{"compound": "Cu3SiTe4", "space_group": "I-42m", "method": "r²SCAN", "DOS within ~0.2 eV of EF [states/eV per atom]": 0.450}
{"compound": "AgTlVF6", "space_group": "F-43m, No. 216", "method": "PBEsol", "remark": "doubtful: the average over energy may be far from the value at the Fermi level itself, and can even change the other way", "DOS within ~0.2 eV of EF [states/eV per atom]": 0.915}
{"compound": "ScCu3O6", "space_group": "Cmmm, No. 65", "system": "-1.5% uniaxial deformation along [010]", "method": "v2-sregTM", "DOS within ~0.2 eV of EF [states/eV per atom]": 0.665}
{"compound": "Li2CdSn", "space_group": "F-43m, No. 216", "method": "PBEsol", "DOS within ~0.2 eV of EF [states/eV per atom]": 0.101, "Hill shear modulus [GPa]": 22.93, "VRH-averaged elastic modulus E [GPa]": 58.62, "C11 [GPa]": 54.86, "C12 [GPa]": 38.65, "C44 [GPa]": 44.50}
{"compound": "MnHfSb2", "space_group": "P-3m1, No. 164", "method": "r²SCAN+SOC", "DOS within ~0.2 eV of EF [states/eV per atom]": 0.380, "highest spin moment of any atom [μB]": 4.016, "max. abs. orbital moment on a single atom [μB]": 0.023}
{"compound": "WC (tungsten carbide)", "space_group": "P63/mmc, No. 194", "method": "PBEsol", "DOS within ~0.2 eV of EF [states/eV per atom]": 0.527}
{"compound": "Na3ReH6", "space_group": "Fm-3m, No. 225", "method": "SCAN", "DOS within ~0.2 eV of EF [states/eV per atom]": 0.406, "near-EF spin polarization [%]": -100, "highest spin moment of any atom [μB]": 1.874}
{"compound": "Ga4NAs2Sb", "space_group": "R3m, No. 160", "system": "in the In4NAs2Sb lattice", "method": "r²SCAN", "DOS within ~0.2 eV of EF [states/eV per atom]": 0.121}
{"compound": "FeNiAs", "space_group": "P-62m, No. 189", "system": "parallel spin alignment", "method": "r²SCAN", "DOS within ~0.2 eV of EF [states/eV per atom]": 0.498, "near-EF spin polarization [%]": -21.24, "highest spin moment of any atom [μB]": 2.860}
{"compound": "MnFeSe2", "space_group": "P-4m2, No. 115", "system": "+3% uniaxial deformation along [001]", "method": "r²SCAN+D3(BJ)", "DOS within ~0.2 eV of EF [states/eV per atom]": 0.475, "average electron speed at the Fermi level [10⁵ m/s]": 3.533, "near-EF spin polarization [%]": -0.44, "highest spin moment of any atom [μB]": 2.777, "strain energy [meV/atom]": 1.983, "σ_uniaxial (tensile > 0) [GPa]": 1.129}
{"compound": "ε-Ag3Sn", "space_group": "Pmmn", "system": "+3% shear strain between [010] and [001]", "method": "AM05", "DOS within ~0.2 eV of EF [states/eV per atom]": 0.283}
{"compound": "alpha-tantalum hemicarbide", "space_group": "P-3m1, No. 164", "method": "r²SCAN", "DOS within ~0.2 eV of EF [states/eV per atom]": 0.224, "average electron speed at the Fermi level [10⁵ m/s]": 5.017, "Hill shear modulus [GPa]": 149.2, "VRH-averaged elastic modulus E [GPa]": 378.5, "C11 [GPa]": 494.3, "C12 [GPa]": 172.2}
{"compound": "ZrPb", "space_group": "Cmcm, No. 63", "method": "r²SCAN", "DOS within ~0.2 eV of EF [states/eV per atom]": 0.505, "average electron speed at the Fermi level [10⁵ m/s]": 3.321}
{"compound": "Fe2CoGe", "space_group": "P4/mmm, No. 123", "method": "PBEsol+SOC", "DOS within ~0.2 eV of EF [states/eV per atom]": 0.877, "highest spin moment of any atom [μB]": 2.211, "max. abs. orbital moment on a single atom [μB]": 0.052}
{"compound": "Ta3VIr2", "space_group": "Fmm2, No. 42", "method": "r²SCAN", "DOS within ~0.2 eV of EF [states/eV per atom]": 0.872}
{"compound": "Fe3B2", "space_group": "P4/mbm, No. 127", "system": "under an applied pressure of 1.5 GPa", "method": "LDA", "DOS within ~0.2 eV of EF [states/eV per atom]": 0.867, "near-EF spin polarization [%]": -27.25, "highest spin moment of any atom [μB]": 1.720}
{"compound": "CoRuAl", "space_group": "P3m1, No. 156", "method": "HSE06", "DOS within ~0.2 eV of EF [states/eV per atom]": 0.393, "near-EF spin polarization [%]": -13.24, "highest spin moment of any atom [μB]": 2.434}
{"compound": "Mo3IrN", "space_group": "Pm-3m", "system": "on the lattice of Cr3IrN", "method": "LDA (VWN)", "DOS within ~0.2 eV of EF [states/eV per atom]": 0.661}
{"compound": "LaPd4Al3", "space_group": "C2/m, No. 12", "system": "+2% equibiaxial strain in (0001)", "method": "PBEsol", "remark": "doubtful: it relaxed to a cell whose proportions differ from the given one's by over 8%", "DOS within ~0.2 eV of EF [states/eV per atom]": 0.511, "strain energy [meV/atom]": 9.310, "average in-plane stress (σxx + σyy)/2 (tensile > 0) [GPa]": 4.320}
{"compound": "CoPdAs", "space_group": "P4/nmm, No. 129", "method": "PBEsol", "DOS within ~0.2 eV of EF [states/eV per atom]": 0.206}
{"compound": "AsS (arsenic monosulfide)", "space_group": "Fm-3m, No. 225", "method": "PBEsol+D3(BJ)", "DOS within ~0.2 eV of EF [states/eV per atom]": 0.620, "average electron speed at the Fermi level [10⁵ m/s]": 11.82}
{"compound": "Cd5S2Se2Te", "space_group": "C2/m, No. 12", "method": "LDA", "DOS within ~0.2 eV of EF [states/eV per atom]": 0.162}
{"compound": "Mg4Sb2N", "space_group": "I4/mmm, No. 139", "method": "PBEsol", "DOS within ~0.2 eV of EF [states/eV per atom]": 0.400, "Hill shear modulus [GPa]": 19.21, "VRH-averaged elastic modulus E [GPa]": 52.56, "C11 [GPa]": 97.86, "C12 [GPa]": 56.66, "C13 [GPa]": 42.14}
{"compound": "W2Au", "space_group": "C2/m, No. 12", "method": "r²SCAN", "DOS within ~0.2 eV of EF [states/eV per atom]": 0.671, "Hill shear modulus [GPa]": 76.97, "VRH-averaged elastic modulus E [GPa]": 208.8, "Hill-averaged Poisson ratio": 0.356, "polycrystalline longitudinal sound velocity [km s⁻¹]": 4.255, "S-wave velocity of the polycrystalline material [km s⁻¹]": 2.011}
{"compound": "TiCoPtAl", "space_group": "Pmma, No. 51", "system": "+1.5% uniaxial deformation along [010]", "method": "rSCAN", "DOS within ~0.2 eV of EF [states/eV per atom]": 0.659}
{"compound": "V2CoGa", "space_group": "Immm, No. 71", "system": "under +3.38% shear between [001] and [010]", "method": "vdW-DF2", "DOS within ~0.2 eV of EF [states/eV per atom]": 1.099, "average electron speed at the Fermi level [10⁵ m/s]": 2.323, "strain energy [meV/atom]": 3.259, "shearing stress (τ) [GPa]": 2.334}
{"compound": "ScPtCu2", "space_group": "P4/mmm, No. 123", "method": "MN12-SX", "DOS within ~0.2 eV of EF [states/eV per atom]": 0.441, "average electron speed at the Fermi level [10⁵ m/s]": 6.141}
{"compound": "NbPt2SSe5", "space_group": "P3m1, No. 156", "method": "mBEEF", "DOS within ~0.2 eV of EF [states/eV per atom]": 0.350}
{"compound": "V3Cr3RhGa", "space_group": "R3, No. 146", "system": "in the V3Mo3RhGa lattice", "method": "MGGAC", "remark": "doubtful", "DOS within ~0.2 eV of EF [states/eV per atom]": 0.672, "near-EF spin polarization [%]": -30.12, "highest spin moment of any atom [μB]": 2.838}
{"compound": "bcc strontium", "system": "+1.5% (111) biaxial strain, out-of-plane dimension fixed", "method": "LDA", "DOS within ~0.2 eV of EF [states/eV per atom]": 1.022, "average electron speed at the Fermi level [10⁵ m/s]": 3.137, "strain energy [meV/atom]": 2.397, "average in-plane stress (σxx + σyy)/2 (tensile > 0) [GPa]": 0.543}
{"compound": "BaGe2 (barium digermanide)", "space_group": "P-3m1, No. 164", "system": "in the BaSi2 lattice", "method": "r²SCAN+D3(BJ)", "DOS within ~0.2 eV of EF [states/eV per atom]": 0.116}
{"compound": "SrPd5", "space_group": "F-43m, No. 216", "method": "HISS", "DOS within ~0.2 eV of EF [states/eV per atom]": 0.590, "Hill shear modulus [GPa]": 33.05, "VRH-averaged elastic modulus E [GPa]": 89.96, "C11 [GPa]": 143.2, "C12 [GPa]": 90.02, "C44 [GPa]": 38.24}